1. AgAl$_{2}$AsSe$_{2}$ (space group I$\bar{4}$m2): HSE06 computed bandgap 1.9 eV
2. NiPt$_{3}$O$_{6}$ (space group Cmmm): r2SCAN+U computed bandgap 0.5 eV
3. Ag$_{3}$SbTe$_{3}$ (space group R3c): HSE06 computed bandgap 1.0 eV
4. Ca4BiBr5 (space group C2/m): G0W0 with spin-orbit coupling computed bandgap 2.5 eV
5. Na$_{3}$Se$_{2}$S (space group P$\bar{6}$2m): HSE06 computed bandgap 0.9 eV
6. SnP$_{2}$Se$_{3}$S$_{3}$ (space group R3): HSE06 computed bandgap 1.5 eV
7. Hg$_{3}$ZnSe$_{4}$ (space group P$\bar{4}$3m): HSEsol computed bandgap 0.3 eV
8. hexagonal YGaO$_{3}$ (space group P6$_{3}$cm): G0W0 with spin-orbit coupling computed bandgap 5.4 eV
9. TiV$_{2}$O$_{4}$ (space group Fd$\bar{3}$m): HSE06 computed bandgap 1.9 eV
10. Ag$_{2}$Se (space group Pnma): HSE06 computed bandgap 0.3 eV [measured: Ag2Se (β): band gap 0.07 eV]
11. Hf3AlN (space group Cmcm): r2SCAN+rVV10 computed bandgap 0.0 eV
12. Cs2Hf2O5 (space group C2/m): r2SCAN0 computed bandgap 6.5 eV